First-principles data

LAK on r²SCAN geometries run on non-crystalline In–Ga–Zn oxide with [In]:[Ga]:[Zn] = 2:1:2, Ga atom (bonded to 4 O at 1.82 to 1.86 Å), pristine, quenched model 7 (remark: such values missed their lab check; a learned potential made the glass) finished: quadrupole coupling C_Q of ⁷¹Ga = -9.9 MHz
r²SCAN with half a core hole run on low-density a-InGaZnO₄ (ρ = 5.53 g/cm³), O atom (neighbours Zn at 1.96 Å (which has 4 O), Zn at 2.14 Å (4 O), In at 2.14 Å (6 O), In at 2.21 Å (3 O); 2.95 Å from the defect) at an O vacancy (charge 0; the missing O was bonded to 2 In and 1 Zn; nearest metals In at 1.6 Å, In at 1.9 Å, Zn at 3.4 Å, Zn at 3.4 Å and Zn at 3.5 Å), broadening width 1 eV, energies corrected to reproduce the experimental peak in ZnO (remark: such values missed their lab check; a learned potential made the glass) finished: onset of the O K-edge absorption (where the cross-section reaches 0.25 Mb) = 531.48 eV, centroid of the O K-edge absorption (over 528 to 548 eV) = 538.14 eV, peak energy of the O K-edge absorption (1st of 2 peaks) = 534.0 eV, peak energy of the O K-edge absorption (2nd of 2 peaks) = 536.4 eV